Simulation summary

Task: estimate the SevenNet-l3i5 (machine-learned potential) result for MgAgSeSO6 (space group Cm) (remark: doubtful: the cell and its end members may not have kept one structure).
Answer: ΔE_mix vs. C2/m MgAgSe2O6 and C2/m MgAgS2O6 24.23 meV atom⁻¹